{"formula": "In-Ga-Zn oxide (amorphous, 4:2:3 metal atomic ratio)", "case": "O atom (bonded to 1 In, 2 Ga and 1 Zn at 1.93 to 2.22 Å), defect-free, quenched sample 1", "xc": "r²SCAN", "remark": "such values missed their lab check; a learned potential made the glass", "electric quadrupole coupling constant C_Q of the O-17 nucleus [MHz]": -2.29, "asymmetry ηQ of the quadrupole coupling tensor": 0.79}
{"formula": "In-Ga-Zn oxide (amorphous, 2:2:1 metal atomic ratio)", "case": "Ga atom (bonded to 4 O at 1.83 to 1.91 Å), defect-free, quenched sample 3", "xc": "r²SCAN with semicore states", "remark": "such values missed their lab check; a learned potential made the glass", "C_Q (e²qQ/h) of ⁷¹Ga [MHz]": -16.5}
{"formula": "isolated system of one neutral cesium atom and one neutral gold atom", "case": "lowest electronic state found, head-on collision, by centre-of-mass energy", "xc": "scalar-relativistic MP2", "remark": "not checked against measurements", "distance of closest approach r0 at E = 3000 eV [Å]": 0.574}
{"formula": "unsupported (100) thin film of brookite-phase TiO₂ with 6 cation layers", "case": "indexed on a 9.2 × 5.4 × 5.1 Å cell, with 1 × (O replaced by NH) on each face per 28 Å² cell", "xc": "HSE06 on r²SCAN+rVV10 geometries", "remark": "not checked against measurements; sensitive to the arrangement of H; the k-mesh can miss a band edge", "mean electron affinity χ of the two faces, referenced to the bulk conduction band minimum [eV]": 3.84}
{"formula": "rhombohedral Sb₂Te₃", "case": "zinc in an interstitial position, with the pure elements as reservoirs", "xc": "r²SCAN+rVV10 with HSE06 band edges", "remark": "an unsure finite-size correction; a lower state may be missing; not checked against measurements", "defect formation energy E^f for a mid-gap Fermi level [eV]": 0.49, "q minimizing the formation energy E_f(q) at EF = Eg/2 above the VBM [e]": 2}
{"formula": "α-cristobalite SiO₂(101) with 4.9 Q3 silanols per nm²", "case": "etch step (*O)3Si(OH) + SF4(g) → (*O)3SiF + SF3(OH)(g) (SF4 replacing OH), 1.63 nm² cell", "xc": "r²SCAN+rVV10", "remark": "not checked against measurements", "adsorption energy of the reactant in the initial state, negative when bound [eV]": -0.50, "ΔEr from isolated reactants to desorbed products [eV]": -0.51, "reaction energy from the separated reactants to the separated products, at the best site found [eV]": -0.61, "reaction energy with products still adsorbed, relative to the separated reactants [eV]": -0.51, "energy to desorb the gaseous product [eV]": 0.00}
{"formula": "amorphous In-Ga-Zn oxide (In:Ga:Zn = 2:1:1)", "case": "O atom (of a hydroxyl; neighbours Zn at 2.11 Å (which has 4 O), In at 2.22 Å (4 O), In at 2.26 Å (7 O); H at 0.967 Å; 0.97 Å from the defect) at interstitial H (charge -1; as a hydroxyl; nearest metals Ga at 2.4 Å, In at 2.5 Å, In at 2.6 Å, Zn at 2.7 Å and In at 3.0 Å)", "xc": "r²SCAN", "remark": "not checked against measurements; a learned potential made the glass; it may ionize in a larger cell; metals trap two of the electrons, and in HSE06 such forms are almost never as stable as charge +1; without the cell's charged background, about 0.2 eV higher per unit of positive charge; with the core hole its sign may differ", "initial-state ΔBE(O 1s) vs. the O mean in the defect-free film [eV]": 0.14, "initial-state contribution to the O 1s binding energy shift, referenced to the same atom with no defect present [eV]": 0.49}
{"formula": "InGaZnO₄ in a low-density amorphous state at 5.24 g/cm³", "case": "In atom (neighbours O at 2.12, 2.13, 2.14, 2.17 and 2.20 Å; nearest metal Zn at 3.12 Å; 5.33 Å from the defect) at an O vacancy (charge +1; the missing O was bonded to 1 Ga and 2 Zn; nearest metals Ga at 1.9 Å, Zn at 2.3 Å, Zn at 2.3 Å, Zn at 3.1 Å and In at 3.7 Å)", "xc": "LAK on r²SCAN geometries", "remark": "a learned potential made the glass; this form is never the stable one in HSE06", "s-orbital spin population in the atom's PAW sphere [electrons]": 0.005, "atomic p spin population (PAW sphere) [electrons]": 0.001, "d-orbital spin population in the atom's PAW sphere [electrons]": 0.000}
{"formula": "In4 cluster on W(110)", "case": "unreacted with the surface", "xc": "RPBE", "remark": "the same calculation in r2SCAN+rVV10 missed its lab check", "energy of the heaped or upright form less the flat-lying form [eV]": 0.77}
{"formula": "gas-phase reaction Ga(guan)3 → Ga(guan)2 + guan", "case": "guan: N,N'-diisopropyl-2-dimethylamidoguanidinato", "xc": "a collision-limit estimate on PBE0-D3(BJ)", "remark": "not checked against measurements", "log10 of an upper bound on the high-pressure rate constant in s⁻¹ at 200 °C": -11.6, "log10 of an upper bound on the high-pressure rate constant in s⁻¹ at 300 °C": -5.6, "log10 of an upper bound on the high-pressure rate constant in s⁻¹ at 400 °C": -1.5}
{"formula": "Si–F bond-breaking reaction of Si(OH)₃-F with NH₃ in water", "case": "3 further explicit waters, etchant at 1 mol/L, associative path", "xc": "r²SCAN-D4/SMD//B3LYP-D4", "remark": "this method missed its lab check", "Gibbs free energy of association of the separated reactants into the reactant complex at 25 °C [kJ mol⁻¹]": 4.9, "Gibbs free energy of the first transition state (Si-N bond formation) relative to the separated reactants at 25 °C [kJ mol⁻¹]": 35.3, "ΔG of the adduct intermediate with respect to the separate reactants at 25 °C [kJ mol⁻¹]": 16.9, "free energy of the second transition state (Si–F bond breaking) relative to the isolated reactants at 25 °C [kJ mol⁻¹]": 62.1, "ΔG of the product complex vs. separated reactants (25 °C) [kJ mol⁻¹]": 55.1}
{"formula": "HCl* → Cl* + H* on Cl-precovered Rh(111) (4.0 Cl atoms/nm²)", "case": "1.01 nm² cell", "xc": "harmonic transition-state theory on optB88-vdW//rev-vdW-DF2", "remark": "the same calculation in rev-vdW-DF2 missed its lab check on clean surfaces' barriers; an adsorbed state may be short-lived; the saddle is mainly another motion than the bond's breaking", "log10 of the forward rate constant in s⁻¹ at 200 °C": 12.9, "log10 of the forward rate constant in s⁻¹ at 300 °C": 12.9, "log10 of the forward rate constant in s⁻¹ at 400 °C": 12.9}
{"formula": "Si₃N₄", "case": "Si PKA, β-Si3N4 structure, bonded to 4 N, 182-atom cell at 0 K, kicked along [0.18 -0.36 0.18 -1], 49° from pointing at a bonded neighbour, on a line that passes 0.8 Å from the Si atom 4.1 Å ahead, one trajectory after a recoil of 67.5 eV", "xc": "PBEsol on r²SCAN geometries", "remark": "not checked against measurements", "maximum potential energy along the trajectory relative to the perfect crystal [eV]": 45.48}
{"formula": "gas-phase reaction SiMe3(NEt2) + NH3 → SiMe2(NH2)(NEt2) + CH4", "xc": "transition-state theory on CCSD(T)//PBE0-D3(BJ)", "remark": "not checked against measurements; the barrier from the reactants' complex may be much higher", "lg(k′/s⁻¹) at 200 °C and 100 Pa coreactant partial pressure, pseudo-first-order": -22.6, "lg(k′/s⁻¹) at 300 °C and 100 Pa coreactant partial pressure, pseudo-first-order": -18.3, "lg(k′/s⁻¹) at 400 °C and 100 Pa coreactant partial pressure, pseudo-first-order": -15.3}
{"formula": "CHCHC* → CHC* + CH* on Si-terminated PtSi(011) (lattice parameters b < a < c)", "xc": "harmonic transition-state theory on optB88-vdW//rev-vdW-DF2", "remark": "the same calculation in rev-vdW-DF2 missed its lab check on barriers; the surface itself rearranges", "log10(k_rev/s⁻¹) at 300 °C, per site at unit coverages": 0.5}
{"formula": "V_O with added H near the a-SiO₂/a-InGaZnO₄ interface (model 2)", "case": "0.4 Å into the amorphous SiO2 from interface 1", "xc": "TASK", "remark": "one site in one model; shallow levels aren't counted; the passivant doesn't stay bonded at the defect; includes a wider rearrangement of the stack; its depth differs with its charge", "stable charge state at the VBM of amorphous InGaZnO₄ [e]": 3, "q(EF = E_CBM), a-InGaZnO₄ [e]": 1}
{"formula": "F on O's site in amorphous In-Ga-Zn oxide (In:Ga:Zn = 2:1:2)", "case": "at an O site originally bonded to Zn at 1.97 Å, In at 2.04 Å, In at 2.09 Å", "xc": "HSE06 (relaxed in HSE06)", "remark": "a learned potential made the glass; not checked against measurements; one site in one model", "transition level ε(+/−) measured down from the CBM [eV]": -1.43}
{"formula": "Cu", "sg": "Fm3̄m", "case": "interstitial-interstitial B–C complex, 108-site supercell", "xc": "PBEsol on rescaled r²SCAN geometries", "remark": "not checked against measurements; the lone B has another site of nearly the same energy", "Eb of the most stable configuration found (Eb > 0 for attraction) [eV]": 0.298}
{"formula": "Hf₀.₅Zr₀.₅O₂:Gd (Pca2₁, 6.25% cation-site substitution, 1.56% of O sites vacant for charge balance)", "case": "clamped to the polar phase's (111) plane at 0% biaxial strain, in its own lowest orientation, one quasi-random Hf15Zr15Gd2O63 cell", "xc": "r²SCAN+rVV10", "V per cation [Å³]": 33.96, "mean in-plane stress (tensile positive) [GPa]": 0.2}
{"formula": "non-crystalline Ru₆₅B₃₅", "case": "melt-quenched, atoms at rest", "xc": "LDA + Kubo-Greenwood on PBEsol geometries", "remark": "the same calculation in r2SCAN missed its lab check on glasses; a learned potential made the glass", "ρ(T → 0) [micro-ohm cm]": 118}
{"formula": "silylation channel of the gas-phase Si(OCH₃)₄ + SiH₄ reaction leading to CH₃OSi(OCH₃)(SiH₃)OCH₃ + CH₃OH", "xc": "transition-state theory with Eckart tunneling on ωB97M-V//ωB97X-D3(BJ)", "remark": "not checked against measurements", "log10(k∞/cm³ molecule⁻¹ s⁻¹) at 100 °C": -49.7, "log10(k∞/cm³ molecule⁻¹ s⁻¹) at 200 °C": -41.9, "log10(k∞/cm³ molecule⁻¹ s⁻¹) at 300 °C": -36.8, "log10(k∞/cm³ molecule⁻¹ s⁻¹) at 400 °C": -33.1}
{"formula": "bond scission of adsorbed CH₃C(C)CH that gives CH₃C(C)C* and H* on iridium (111)", "xc": "r²SCAN+rVV10//rev-vdW-DF2", "remark": "not checked against measurements", "reaction energy E_rxn, non-interacting separate adsorbates [eV]": 0.31}
{"formula": "C penetration into Ru(0001)", "case": "1.7 C atoms/nm², from its most stable site up to 2.15 Å deep to that 2.15 to 4.3 Å deep", "xc": "rev-vdW-DF2 + harmonic transition-state theory", "log10 k (k in s⁻¹) at 200 °C": -14.0, "log10 k (k in s⁻¹) at 300 °C": -9.3, "log10 k (k in s⁻¹) at 400 °C": -6.0}
{"formula": "glassy MgSiO₃", "case": "reaction Si-O + HF → Si-F + H-O of one molecule with one Si-O bond, at one 1.61 Å bond picked as typical, with the attacked Si bonded to 4 O, and the leaving O to 2 Si and 1 Mg at angles of 126° and 130° to the bond", "xc": "r²SCAN+rVV10", "remark": "a learned potential made the glass; other bonds change too; the attacked bond doesn't fully break", "ZPVE contribution to the reaction energy ΔEr (w.r.t. the gas-phase reactant and guest-free glass) [eV]": 0.12}
{"formula": "the Σ13 (31-40) twin boundary in WC-type TaN", "xc": "r²SCAN", "remark": "a lower structure may exist", "nearest-neighbour N–N spacing (minimum) [Å]": 2.59, "d_min(N-Ta) [Å]": 2.00, "nearest-neighbour Ta–Ta spacing (minimum) [Å]": 2.83}
{"formula": "isolated system of one neutral vanadium atom and one neutral arsenic atom", "case": "lowest electronic state found, relative to the separate atoms", "xc": "scalar-relativistic PBE0", "remark": "not checked against measurements", "interaction energy at a separation of 2 Å [eV]": -1.689}
{"formula": "sapphire (Al₂O₃)", "case": "carbon in an interstitial position, charge +1, spin 1/2, about C1 symmetry, nucleus: Al with 5 O at 1.80 to 2.06 Å and 1 C at 1.86 Å, 1.86 Å from the atom with the most spin", "xc": "HSE06", "remark": "this charge is never the stable one; the isotropic part lacks core polarization", "isotropic hyperfine parameter a for ²⁷Al [MHz]": -23.2, "b(²⁷Al) = (A∥ − A_iso)/2 [MHz]": 2.93}
{"formula": "4H-SiC", "sg": "P63mc", "case": "Si on C's site next to interstitial O, 4H polytype, charge 0, C1 symmetry, local vibrational mode: the 3rd highest of 3 found about its light atoms, an asymmetric Si-Si-Si stretch, in a phonon gap", "xc": "HSE06 at r²SCAN's lattice", "remark": "its lab check passed, but had no case like this; the structure changed as it relaxed", "mode frequency (harmonic) [cm-1]": 674}
{"formula": "the reaction 1/2 [Sc(N(CH3)2)3]2(g) + 3 AlH3(N(CH3)3)(g) → Al3Sc(s) + 3 N(CH3)3(g) + 3 HCN(g) + 6 H2(g) + 3 CH4(g)", "xc": "rev-vdW-DF2", "remark": "this method missed its lab check, putting depositions too far uphill", "ZPE-uncorrected reaction energy (electronic energies only) [eV]": 4.21, "ΔG at 200 °C with each gas at 1 bar [eV]": -3.92, "ΔG at 300 °C with each gas at 1 bar [eV]": -5.42, "ΔG at 400 °C with each gas at 1 bar [eV]": -6.92}
{"formula": "Si(100)-(2×1):Cl with one Cl per dimer atom", "case": "etch step (*Si)2CCl2 + HCl(g) → (*Si)CHCl2 + *SiCl (HCl breaking the C-Si back bond; once the site has reacted with 1 Cl2; C in place of the reacting Si atom), 1.18 nm² cell", "xc": "RPBE//r²SCAN+rVV10", "remark": "r2SCAN+rVV10 missed its lab check on barriers; a lower path may exist; includes the strain of a crowded layer", "Ea (from the adsorbed state) [eV]": 2.73, "transition state energy ETS referenced to the free reactants [eV]": 2.80, "reverse activation barrier [eV]": 2.48, "overall energy barrier (largest rise from any state to a later one) [eV]": 2.80}
{"formula": "Nb", "sg": "Im3̄m", "xc": "PBEsol on rescaled r²SCAN geometries", "remark": "not checked against measurements", "bulk ballistic conductance per unit area along [101̄] at 300 K [×10¹⁵ S/m²]": 1.91}
{"formula": "the gas-phase reaction Al(iPr-amd)(C2H5)2 → AlH(iPr-amd)(C2H5) + C2H4", "case": "iPr-amd: N,N'-diisopropylacetamidinate", "xc": "r²SCAN-D4//PBE0-D3(BJ)", "remark": "the same calculation in ωB97M-V missed its lab check", "reaction enthalpy ΔrH at T = 298 K [kJ mol⁻¹]": 127.5}